Calculated properties

We ran mBEEF on Y2AuMg (#225) (+2% biaxial strain in the (111) plane, other dimensions held) and found that its electronic DOS in a window of about ±0.2 eV centered on the Fermi energy is 0.724 states/eV per atom, its mean Fermi speed is 4.055 10⁵ m/s, its E_strain is 8.524 meV atom⁻¹ and its mean in-plane stress σ∥ (positive = tensile) is 2.720 GPa. We ran BEEF-vdW on Sc4Pt2PdCu (R-3m) and found that its electronic DOS in a window of about ±0.2 eV centered on the Fermi energy is 0.674 states/eV per atom.